crystal; space group; case; method; remark; result
BaCaTi2O6; Pm; -; rigid-ion Morse (force field); "doubtful; without LO-TO splitting"; highest zone-center phonon frequency 748 cm⁻¹
monoclinic ordered CuIn0.5Al0.5O2; P2/m, No. 10; (001) plane strained biaxially by -1.6%; PBEsol+U; -; theoretical band gap 1.1 eV